Computed values

compound; symmetry; case; theory; remark; result
shorted MIM capacitor with a wurtzite Al0.67Sc0.33N(0001) dielectric and Mo(110) electrodes; -; 8 cation planes thick, ordered alloy with zigzag chains of the rarer cation, bcc Mo strained to fit the film, abrupt single-domain model, with 1 N added for each outermost cation at its top interface, polarized toward the top interface; r2SCAN+rVV10; not checked against measurements; out-of-plane polarization in the film's middle as a share of the bulk's 105 %
polar Pca2₁ phase of Hf0.5Zr0.5O2 with 3.12 cat.% Mg and compensating vacancies on 1.56% of O sites; -; (001) film, 0% biaxial strain, one Zr16Hf15MgO63 SQS; DFT-r2SCAN; not checked against measurements; calculated band gap (counting any defect levels) 4.17 eV
A-lanthana; -; Ni atom occupying a La lattice site, ground-state configuration in each charge state; DFT-r2SCAN; "the supercell may bias an open shell's anisotropy; not checked against measurements"; "slope of the formation energy with tensile biaxial strain in the (001) plane (charge -1, Fermi level at the valence band top) 94 meV/%; slope of the formation energy with tensile strain under uniaxial stress along [100] (charge -1, Fermi level at the valence band top, minimum over orientations) 6 meV/%; slope of the formation energy with tensile strain under uniaxial stress along [100] (charge -1, Fermi level at the valence band top, maximum over orientations) 34 meV/%"
IGZO; P2/m; Fe atom occupying a Ga lattice site, Ga and Zn ordered in rows, charge +1, spin 2, about Cs symmetry, nucleus: Zn with 4 O at 1.97 to 2.00 Å, 3.33 Å from the atom with the most spin, mean of 2 alike; DFT-HSE06; the isotropic part lacks core polarization; "principal ⁶⁷Zn hyperfine value (smallest in size) 1.10 MHz; principal ⁶⁷Zn hyperfine value (middle in size) 1.28 MHz; principal ⁶⁷Zn hyperfine value (largest in size) 2.06 MHz"
lithium rhodium hydride Li4RhH4; I4/m; DFT-r2SCAN optimised crystal structure; r2SCAN with spin–orbit coupling + Boltzmann transport with a constant mean free path; not checked against measurements; "transverse orbital magnetoresistance Δρ/ρ (averaged over three axes, with field times mean free path at 100 T nm) 0.24 %; transverse orbital magnetoresistance Δρ/ρ (averaged over three axes, with field times mean free path at 1000 T nm) 11 %; longitudinal orbital magnetoresistance Δρ/ρ (averaged over three axes, with field times mean free path at 100 T nm) 0.13 %; longitudinal orbital magnetoresistance Δρ/ρ (averaged over three axes, with field times mean free path at 1000 T nm) 6.1 %"
fcc copper; -; vacancy-mediated Ga diffusion on the Cu sublattice, path: the lowest for long-range travel; RPBE; "a rival form or path lies close; the same calculation in PBEsol missed its lab check"; "lowest principal value of the saddle's elastic dipole less the ground state's orientation average (positive if it expands the crystal) -0.8 eV; middle principal value of the saddle's elastic dipole less the ground state's orientation average (positive if it expands the crystal) 0.1 eV; highest principal value of the saddle's elastic dipole less the ground state's orientation average (positive if it expands the crystal) 5.0 eV"
cobalt disilicide; Fm-3m; Rh atom occupying a Co lattice site; DFT-r2SCAN; not checked against measurements; "formation energy relative to that of Rh's most stable site (extreme Co-rich limit, where a native defect costs no energy) 0.00 eV; formation energy relative to that of Rh's most stable site (extreme Si-rich limit, where a native defect costs no energy) 0.00 eV; formation energy relative to that of Rh's most stable site (chemical potentials midway between their two extremes) 0.00 eV"
Ti(CH3NCH2) adsorbed on the Si/Ti-terminated Ti5Si3(0001) surface; -; -; rev-vdW-DF2; -; "Ti-N bond length within the adsorbate 2.12 Å; longest C-N bond length within the adsorbate 1.47 Å"
a-HfO2 (6.7 OH/nm²); -; inhibitor layer of tris(dimethylamino)(methyl)silane (bound by SiMe(NMe2)3 + H* → SiC5H15N2* + C2H7N), cell footprint 1.19 nm²; r2SCAN+rVV10; "this method missed its lab check on layers' densities and losses; one patch of a glass that a learned potential made; this layer may not form"; saturation coverage (until sites run out or further molecules gain over 0.5 eV less than the first) 1.7 molecules per nm²
single Ni atom on free-standing 1L 1H-MoS2 with one S vacancy in the upper face at ε = +6% (biaxial tension); -; at the energy maximum along the penetration reaction coordinate; r2SCAN+rVV10; -; "height above the sheet's mid-plane -0.01 Å; Bader charge of Ni 0.27 e; Hirshfeld moment of Ni 0.04 μB; net spin moment 2 μB; shortest Ni-S distance 2.01 Å; shortest Ni-Mo distance 2.46 Å"
the gas-phase dissociative ionization e⁻ + HfCl2(OMe) → HfCl2⁺ + OCH3 + 2 e⁻; -; -; PBE0-D3(BJ)//ωB97X-D3(BJ); not checked against measurements; thermochemical threshold energy at 0 K 12.58 eV
aqueous-phase scission of the tin–oxygen bond in Sn(OH)2F-OSn(OH)3 (a molecular model for SnO2) by HF; -; 3 additional explicit H₂O, etchant at 1 mol L⁻¹, path starting with binding of the new group at the metal center; ωB97M-V/SMD//B3LYP-D4; "this method missed its lab check; rough, as its top isn't a saddle; the metal has fewer neighbors than in many solids, so may react far more easily than its film; the metal may hold too few waters; ωB97M-V's barriers on metals are below measured ones; forms with a further bridge, which can be much lower, were left out"; "gas-phase electronic part of the Gibbs energy barrier at 25 °C 32.7 kJ/mol; continuum solvation part of the Gibbs energy barrier at 25 °C 23.3 kJ/mol; zero-point part of the Gibbs energy barrier at 25 °C -0.2 kJ/mol; thermal enthalpy part of the Gibbs energy barrier at 25 °C -4.0 kJ/mol; entropic (-TΔS) part of the Gibbs energy barrier at 25 °C 7.8 kJ/mol"
the reaction CHCOH* → CCOH* + H* on Ru(10-11); -; -; RPBE//rev-vdW-DF2; not checked against measurements; reaction energy (each species adsorbed separately) -0.13 eV
amorphous oxide with a metal composition of In:Ga:Zn = 4:1:1; -; "In atom (bonded to 5 O; 3.80 Å from the defect) at an O vacancy (charge +2; the missing O was bonded to 3 In and 1 Ga; nearest metals In at 2.2 Å, In at 2.3 Å, In at 2.4 Å, Ga at 2.4 Å and In at 3.1 Å)"; DFT-r2SCAN; "not checked against measurements; a learned potential made the glass; without the cell's charged background, about 0.2 eV higher per unit of positive charge; with the core hole its sign may differ"; "initial-state In 1s binding-energy shift (relative to its element's mean in the defect-free film) 0.18 eV; initial-state In 1s binding-energy shift (relative to the same atom without the defect) 0.23 eV"
pristine (100) surface of TiN; -; "reaction [C4H9O3P]H* + Ru(EtCp)2 → [C4H9O3P]Ru(EtCp)* + EtCpH (Ru(EtCp)2 = bis(ethylcyclopentadienyl)ruthenium) at a full inhibitor layer of butylphosphonic acid (bound by BuPO3H2 → PC4H10O3* + ½ H2; 5.6 per nm²), less one molecule per cell,, cell footprint 1.78 nm²"; optB88-vdW//r2SCAN+rVV10; "not checked against measurements; from a constrained structure, not a true saddle"; "transition-state energy (relative to the separated reactants) 5.96 eV; activation barrier (from the adsorbed state) 6.76 eV"
cubic aluminium phosphide; -; In atom occupying an Al lattice site, neutral, defect concentration 1 × 10²⁰ cm⁻³; HSE06 (partly with r2SCAN force constants) + T-matrix and Boltzmann transport; the same calculation in r2SCAN missed its lab check; "mean phonon-defect scattering rate from the force-constant change alone (1 THz) 0.0054 ns⁻¹; mean phonon-defect scattering rate from the force-constant change alone (1.5 THz) 0.035 ns⁻¹; mean phonon-defect scattering rate from the force-constant change alone (2 THz) 0.18 ns⁻¹; mean phonon-defect scattering rate from the force-constant change alone (3 THz) 4.0 ns⁻¹; mean phonon-defect scattering rate from the force-constant change alone (4 THz) 29 ns⁻¹; mean phonon-defect scattering rate from the force-constant change alone (6 THz) 14 ns⁻¹"
LuRh3B2; P6/mmm; r2SCAN structure; DFT-r2SCAN; -; "ballistic conductance per area (across the (0001) plane) 0.978 ×10¹⁵ S/m²; ballistic conductance per area (across the (10-10) plane) 0.321 ×10¹⁵ S/m²; ballistic conductance per area (across the (11-20) plane) 0.325 ×10¹⁵ S/m²; ballistic conductance per area (across the (10-11) plane) 0.835 ×10¹⁵ S/m²"
alpha-aluminum oxide; -; La atom occupying an Al lattice site; DFT-HSE06; a charge may not be stable; "zero phonon line (electron capture at charge +1) 7.40 eV; relaxation energy (electron capture at charge +1) 1.54 eV; mean phonon energy (electron capture at charge +1) 89 meV; lower bound on the Huang Rhys factor (electron capture at charge +1) 17.3; classical barrier to nonradiative capture (electron capture at charge +1) 5.58 eV; emission peak if radiative (electron capture at charge +1) 5.86 eV"
gaseous Si(NiPr2)⁻; -; triplet, anion of: (diisopropylamido)silicon; r2SCAN-D4//ωB97X-D3(BJ); "the singlet is spin-contaminated, so the true gap may differ much; a ground state's spin is unsure; more diffuse functions might bind the anion more"; electronic energy of the singlet relative to the triplet 0.06 eV
clean In2O3(111) surface of the bixbyite phase; -; "top In atom (originally bonded to 5 O) carrying 3 Cl and 1 TMEDA (the surface has 3 H on its O atoms; TMEDA = tetramethylethylenediamine), simulation cell with a 1.78 nm² cross-section parallel to the surface"; r2SCAN+rVV10; a state may be metastable; "Bader charge of the In atom 1.76 e; total Bader charge of the ligands -1.73 e; outward displacement of the In atom 2.50 Å; length of the In atom's shortest bond to the surface 2.14 Å; number of the In atom's remaining bonds to the surface 1"
phosphosilicate glass (PSG) with P:Si = 1:8 (Si32P4O74 model); -; reaction P-O + NH3 → P-NH2 + H-O of one molecule with one P-O bond, one typical site, d(P–O) = 1.55 Å, ∠P–O–Si = 147°, attacked P coordination 4 O, leaving O coordination 1 P + 1 Si; rev-vdW-DF2 on r2SCAN+rVV10 geometries; "barely checked against measurements; the glass is a bond-switching model; probably about 0.2 eV too low, to judge by coupled cluster on molecules"; "transition-state energy (relative to the free gas and the empty glass) 1.49 eV; activation barrier (from the molecule's lowest state beside the bond) 1.74 eV"
Si(100)-(2×1) with one H on each dimer atom and adsorbed AlCl3; -; intact molecule, surface coverage 0.85 nm^-2; RPA+rSE@PBEsol//r2SCAN+rVV10; "not checked against measurements; counts from the monomer, though the vapour can be largely dimers"; adsorption energy (negative if bound) -0.77 eV
gaseous YBr; -; name: yttrium monobromide; binary-encounter-Bethe (BEB) theory on Hartree-Fock orbitals with an ωB97M-V threshold; "not checked against measurements; Hartree-Fock's electronic state may differ from DFT's"; "electron-impact ionization rate coefficient (Maxwellian electrons, kT = 2 eV) 2.4e-15 m³/s; electron-impact ionization rate coefficient (Maxwellian electrons, kT = 3 eV) 1e-14 m³/s; electron-impact ionization rate coefficient (Maxwellian electrons, kT = 5 eV) 3.7e-14 m³/s; electron-impact ionization rate coefficient (Maxwellian electrons, kT = 10 eV) 1.2e-13 m³/s"
gas-phase reaction Sn(iPr)(NMe2)3 + NH3 → Sn(iPr)(NH2)(NMe2)2 + HNMe2; -; -; ωB97M(2)//PBE0-D3(BJ); "not checked against measurements; the barrier from the reactants' complex may be much higher"; activation enthalpy at 298 K (one step, from separated reactants) 49.4 kJ/mol